Calculated properties

cubic spinel zinc indate, neutral zinc vacancy, 28-atom cell
functional: DFT-r2SCAN
total spin magnetic moment of the cell: 1.988 μ_B
largest on-site spin moment: 0.430 μ_B

rock salt rubidium hydride, neutral rubidium vacancy, 32-atom cell
functional: DFT-PBE
total spin magnetic moment of the cell: 0.963 μ_B
largest on-site spin moment: 0.037 μ_B

orthorhombic Al2Ga2P3As [Pmm2], neutral aluminum-on-phosphorus antisite defect (site 1 of 2), 32-atom cell
functional: PBEsol+D3
remark: doubtful
total spin magnetic moment of the cell: 0.233 μ_B
largest on-site spin moment: 0.070 μ_B

rhombohedral Al2InScS6 [R3], mercury dopant on an aluminum site (site 1 of 2), 1 in 8
functional: DFT-PBEsol
total spin magnetic moment of the cell: 0.986 μ_B
largest on-site spin moment: 0.090 μ_B

cubic germanium(IV) nitride [I-43d], carbon dopant on a nitrogen site, 1 in 16
functional: DFT-PBE
total spin magnetic moment of the cell: 1 μ_B
largest on-site spin moment: 0.238 μ_B

rhombohedral GaAl3O6 [R3], tin dopant on an aluminum site (site 2 of 3), 8.33% Sn
functional: LAK
total spin magnetic moment of the cell: 1 μ_B
largest on-site spin moment: 0.368 μ_B

hexagonal GaInSe2 [P-6m2], neutral selenium-on-gallium antisite defect, 32-atom cell
functional: PBE+D3(BJ)
total spin magnetic moment of the cell: 1 μ_B
largest on-site spin moment: 0.228 μ_B

trigonal SnPb2I6 [P-3m1], neutral copper at an interstitial site, 36-atom cell
functional: DFT (LDA)
remark: doubtful
total spin magnetic moment of the cell: 0.037 μ_B
largest on-site spin moment: 0.016 μ_B

tetragonal TiZrBa2O6 [P4mm], arsenic dopant on an oxygen site (next to 1 Ti), 1 in 24
functional: DFT (LDA)
total spin magnetic moment of the cell: 1 μ_B
largest on-site spin moment: 0.318 μ_B

InGaAlAs3 [Imm2], neutral Ga vacancy, 30-atom cell
functional: PBE0
total spin magnetic moment of the cell: 3 μ_B
largest on-site spin moment: 0.252 μ_B

tetragonal zinc sulphide [I-4m2], neutral zinc vacancy, under -1.2% of biaxial strain in the (001) plane, 32-atom cell
functional: DFT-PBE
remark: doubtful: the moment doesn't fit the electron count, so bands are partly filled on this k-mesh
total spin magnetic moment of the cell: 0.889 μ_B
largest on-site spin moment: 0.093 μ_B

tetragonal Al4P3As [P-4m2], neutral phosphorus vacancy (site 2 of 2), under +1.5% of biaxial strain in the (001) plane, 32-atom cell
functional: DFT-r2SCAN
remark: doubtful
total spin magnetic moment of the cell: 0.999 μ_B

rhombohedral AlInCdO4 [R3m], silver dopant on a cadmium site, 1 in 4
functional: DFT (LDA)
total spin magnetic moment of the cell: 1 μ_B
largest on-site spin moment: 0.307 μ_B

alpha-cristobalite silicon dioxide, neutral silicon vacancy, 24-atom cell
functional: DFT-PBEsol
total spin magnetic moment of the cell: 4 μ_B
largest on-site spin moment: 0.763 μ_B

BSb, neutral B vacancy in a sheet, 32-atom cell
functional: HSEsol
remark: doubtful: the k-mesh, or the interpolation on it, may be too coarse
total spin magnetic moment of the cell: 3 μ_B
largest on-site spin moment: 0.337 μ_B

cubic Na3SbO3 [I-43m], neutral sodium vacancy, 28-atom cell
functional: RPBE
total spin magnetic moment of the cell: 0.985 μ_B
largest on-site spin moment: 0.074 μ_B